Simulation summary

orthorhombic Ti$_4$CN$_2$(010) surface (Cmmm, orthorhombic) | DFT-r2SCAN | surface formation energy: 2.03 J m-2
Ni2ZnIn (Fm-3m), spin-orbit: if heavy | r2SCAN with the coupling to phonons | electronic heat capacity coefficient calculated with r2SCAN, after any correction for spin-orbit interaction: 6.67 mJ/(mol K²)
orthorhombic MnGeO$_4$ (Cmmm, orthorhombic) | r2SCAN+U | total magnetic moment per atom: 0.00 μB per atom
cubic LiIn$_2$GaF$_6$(111) surface (Fm$\bar{3}$m, cubic) | DFT-r2SCAN | surface formation energy: 0.15 J m-2
monoclinic ordered Mg$_{0.75}$Hg$_{0.25}$As$_4$ (C2, monoclinic) | DFT-HSE06 | calculated energy gap: 0.79 eV
LuTaV2O6 (R3) | r2SCAN+U | total magnetic moment per atom: 0.00 μB per atom
monoclinic Rb$_3$Ag$_2$GaS$_4$ (P2$_1$/c, monoclinic) | DFT-HSE06 | calculated direct band gap: 3.00 eV
monoclinic Li$_2$Ag$_3$ReO$_6$ (C2/m, monoclinic) | DFT-HSE06 | formation energy: -1.13 eV atom⁻¹
ThB12 (Fm-3m) | DFT-r2SCAN | bulk modulus: 234 GPa
orthorhombic Mn$_2$Si$_{13}$C$_{11}$N$_4$ (Cmc2$_1$, orthorhombic) | DFT-r2SCAN | mass density: 3.52 g/cm3 | energy above the lowest-energy combination of other phases: 38 meV atom⁻¹ | atomization energy per atom: 6.15 eV atom⁻¹
rhombohedral Mg$_2$Ni$_3$O$_8$ (R$\bar{3}$m, rhombohedral) | r2SCAN+U | total magnetic moment per atom: 0.00 μB per atom
triclinic Nb$_3$V$_5$O$_{20}$ (P1, triclinic) | r2SCAN+U | formation energy: -2.57 eV atom⁻¹
Cu2In3Sn (P-4m2) | DFT-r2SCAN | charge-current spin polarization P$_j$ (majority spin positive): 0.00 % | minimum plasma frequency over all directions: 6.74 eV | largest principal plasma frequency: 7.34 eV | product of bulk resistivity and electron mean free path: 11.4 10⁻¹⁶ Ω m² | resistivity × electron MFP, best axis: 10.9 10⁻¹⁶ Ω m² | (ρλ)_max (worst axis): 12.4 10⁻¹⁶ Ω m²
triclinic GeSb$_4$SiO$_7$(BO$_3$)$_2$ (P1, triclinic) | DFT-HSE06 | ε(0): 4.0
ZnSi7P2 (R3m) | DFT-HSE06 | atomic volume: 19.9 Å3/atom
orthorhombic BeGeP$_2$ (Pna2$_1$, orthorhombic) | DFT-r2SCAN | bulk modulus: 91 GPa